Crystal & Symmetry & System & Method & Remark & Result \\
\hline
triclinic C$_{5}$H$_{10}$N$_{2}$O$_{7}$P$_{2}$ & P$\bar{1}$ & - & r²SCAN+D4 & - & hole mass (harmonic mean over directions) 3.672 m_e \\
NiCo2HfO6 & R3 & +1.6% biaxial strain in the (0001) plane & PBEsol & doubtful & hole mass (harmonic mean over directions) 4.772 m_e; largest spin moment on one atom 1.452 μB; energy relative to the unstrained cell 4.561 meV/atom \\
corundum-type Mg4Ta2O9 & P-3c1 & at 6 GPa & r2SCAN & doubtful & hole mass (harmonic mean over directions) 1.296 m_e \\
Ga2AlB3N6 & P-62m & - & SOGGA & doubtful & hole mass (harmonic mean over directions) 0.689 m_e \\
orthorhombic Ag$_{2}$TiSSe$_{2}$ & Cmc2$_{1}$ & - & PBEsol & doubtful: the gap is so narrow that the bands may be inverted & hole mass (harmonic mean over directions) 0.380 m_e \\
CO$_{2}$-I & - & - & LDA & doubtful & hole mass (harmonic mean over directions) 3.458 m_e \\
triclinic C$_{2}$H$_{8}$Cl$_{2}$N$_{4}$S$_{2}$Zn & P$\bar{1}$ & - & mBJ & doubtful & hole mass (harmonic mean over directions) 5.259 m_e \\
monoclinic Cu$_{2}$ZnSiSSe$_{3}$ & Cm & - & r2SCAN & - & hole mass (harmonic mean over directions) 0.394 m_e; median energy of the optical transitions 5.170 eV \\